Computed values

crystal	space group	case	method	remark	result
a-GaZnO (Ga:Zn = 1:2)	-	Zn atom (bonded to 3 O; to 4 O without the defect; 3.75 Å from the defect) at an O vacancy holding two H (charge 0; as two H on metals; the missing O was bonded to 1 Ga and 3 Zn; nearest metals Zn at 2.0 Å, Ga at 2.2 Å, Zn at 2.3 Å, Zn at 2.3 Å and Ga at 3.3 Å)	r²SCAN	not checked against measurements; a learned potential made the glass; with the core hole its sign may differ	ΔE_B(Zn 1s, initial state) with respect to the pristine-film Zn average 0.36 eV; change in the atom's initial-state Zn 1s binding energy on introducing the defect 0.34 eV
reaction AlH3(N(CH3)3)* → AlH2(N(CH3)3)* + H* on Al/Sc-terminated Al3Sc(111) precovered with 2.5 Me-amd per nm²	-	2.03 nm² cell, Me-amd: N,N'-dimethylacetamidinate	harmonic transition-state theory on rev-vdW-DF2	this method missed its lab check on clean surfaces' barriers; the layer rearranges into a higher form than its reference, and a lower one may exist; may be too fast, as any rise to the separated fragments isn't counted	log10 of the reactive sticking coefficient at 300 °C, neglecting site blocking by the layer 0.0
second transition state in the aqueous cleavage of the Si-O bond of Si(CH3)2-O in the ring Si(CH3)2O(SiH2O) (a cluster model of a low-k organosilicate) by F⁻	-	3 further explicit waters, etchant at 1 mol/L, associative path; at this point: Si-O breaks	B3LYP-D4/C-PCM	-	distance between the central Si and the leaving O 2.212 Å; imaginary frequency magnitude 149 1/cm
corundum (Al2O3)	-	Ir interstitial defect, charge +2, spin 1/2, about Ci symmetry, nucleus: O with 4 Al at 1.90 to 2.15 Å and 1 Ir at 2.03 Å, 2.03 Å from the atom with the most spin, mean of 4 alike	PBEsol on HSE06 geometries	-	¹⁷O hyperfine coupling (A_xx + A_yy + A_zz)/3 -3.40 MHz; anisotropic part b of the ¹⁷O hyperfine interaction (A∥ = a_iso + 2b) -1.71 MHz; quadrupolar coupling constant χ of oxygen-17 -4.12 MHz; atomic spin population (Voronoi partitioning) 0.007 electrons
aqueous conversion of [CeF3(OH)(H2O)3] (pentagonal bipyramidal, singlet) to [CeF3(OH)(H2O)] (trigonal bipyramidal, singlet)	-	atom balance closed with H2O(liq)	PBE0-D3(BJ)/SMD//B3LYP-D4 with no outer waters	not checked against measurements	standard ΔG at 25 °C -4.9 kJ/mol
ordered Hf0.5Zr0.5O2	Pc	Fe incorporated on the Hf sublattice, total magnetic moment 6 μB for q = 0 and 5 μB for q = -1	HISS	the same atoms are lower as another defect; the spin is unsure	configuration coordinate displacement ΔQ for the 0/-1 transition 3.18 amu^½ Å; peak atomic displacement for the 0/-1 charge-state pair 0.23 Å
product complex of the gas-phase ligand exchange SnCl2 + Al(N(CH3)2)3 → Sn(N(CH3)2)Cl + Al(N(CH3)2)2Cl	-	multiplicity: singlet	ωB97X-D3(BJ)	-	molar entropy at 298 K and 1 bar referenced to the isolated reactants -207.3 J/(mol K); tin–nitrogen interatomic distance for the additional bond joining the reactants 2.24 Å; MBO of the extra Sn–N bond between the two reactants 0.48; Hirshfeld fragment charge (first reactant) -0.16 e
monoclinic HfO2	-	complex of a vacant O site and Lu incorporated on the Hf sublattice, most stable configuration of each charge state	r²SCAN	not checked against measurements	ΔV_rel (q = -1, E_F = E_V) 3.8 Å³; relaxation volume of the defect with charge -1, electron chemical potential at the CBM 2.9 Å³; gradient of formation energy against tensile biaxial strain, (001) plane, charge -1, p-type limit (E_F at VBM) -104 meV/%; dE_f/dε (uniaxial stress ∥ [100], tensile ε > 0, q = -1, E_F = E_VBM) -63 meV/%
β-Ga2O3	C2/m	Fe on Ga's site next to Li on Ga's site, in its lowest form at each charge	DD-r2SCAN	the supercell may bias an open shell's anisotropy; not checked against measurements	algebraically smallest eigenvalue of P_ij, the elastic dipole tensor, in the -2 charge state with E_F at the valence-band edge (positive if the crystal expands) 5.7 eV; elastic dipole P_mid (intermediate eigenvalue, positive for outward expansion of the crystal), charge -2, E_F = VBM 6.3 eV; largest principal value of the elastic dipole tensor in charge state -2 with the Fermi level at the VBM (positive for lattice expansion) 7.6 eV
ScF3(100) at its fivefold site	-	ligand transfer F* + BCl3 → Cl* + BFCl2, which hands Cl to a top Sc atom (originally bonded to 5 F; already with 1 Cl in place of as many F), surface area of 1.62 nm² per cell	r2SCAN+rVV10	other bonds change too; the saddle covers only part of the step; the saddle may be that of another motion	zero-point correction to the activation barrier from the adsorbed state -0.04 eV; ZPVE correction to the saddle-point energy relative to isolated reactants 0.01 eV
the gas-phase protolysis Ni(dmap)2 + N2H4 → Ni(NH2NH)(dmap) + Hdmap	-	Hdmap: 1-dimethylamino-2-propanol, dmap: 1-dimethylamino-2-propoxide	ωB97X-D3(BJ)	-	length of the new hydrogen–oxygen bond in the second reaction product 0.97 Å; Mayer bond order of the new H-O bond in the second product 0.96
monoclinic HfO2(010) between Mo(110) electrodes with 5.6 more O per nm²	-	added O atom (bonded to 1 Hf at 1.98 Å and 2 Mo at 2.00 to 2.06 Å; 1.5 Å outside the electrode's outer plane) at interstitial O (1.5 Å outside the electrode's outer plane) in a stack	PBEsol ΔSCF on r2SCAN geometries	atoms' shifts narrowly missed their lab check; one small model of the interface; the oxide's binding energies are probably too high	O 1s BE (vs. E_F, calibrated to one measured line) 530.43 eV